With r2SCAN+rVV10, we obtain for orthorhombic MgB<sub>4</sub>(100) covered by bcc Li(111) a shortest distance across the interface of 2.15 angstrom. With r2SCAN+rVV10 with HSE06 band edges, we obtain for a monoclinic Ga<sub>2</sub>Se<sub>3</sub>(010)/cubic SrTiO<sub>3</sub>(110) stack a valence band discontinuity ΔE<sub>v</sub> (positive if higher in Ga<sub>2</sub>Se<sub>3</sub>) of 2.38 eV and a conduction band discontinuity ΔE<sub>c</sub> (positive if higher in Ga<sub>2</sub>Se<sub>3</sub>) of 1.10 eV. With r2SCAN+rVV10, we obtain for Co(0001) on TiO2(100) (rutile structure) an equilibrium interfacial distance d<sub>0</sub> of 1.46 angstrom. Calculations on Cr(110) on YOF(0001) (rhombohedral oxyfluoride structure) with r2SCAN+rVV10 with HSE06 band edges yield an electron barrier height of 2.25 eV.